First-principles data

r2SCAN+D3(BJ) gives NbTeS4 (C2/m) a mean distance from Nb to its 2 nearest neighbours of 2.478 Å.
DFT (PBEsol) predicts that HfAuAgZn (F-43m) has a formation energy of -0.28 eV per atom.